Computed values

Q: What does DFT (PBEsol) give for BaNi3P2 [C2/m]?
A: The energy of formation is -0.75 eV/atom.

Q: What does mBEEF give for the (110) surface of ZrInSn2 [P4/mmm] (8.2 Å film)?
A: The work function is 4.14 eV.

Task: estimate the hybrid DFT (HSE06) result for As substituting for Ge in Cr3Ge [Pm-3n] (1 in 8).
Answer: substitution energy -0.12 eV

Q: What does DFT (PBEsol) give for the (11-20) surface of Al4InP3Sb2 [R3m] (8.2 Å thick layer)?
A: The calculated smallest direct gap is 1.156 eV.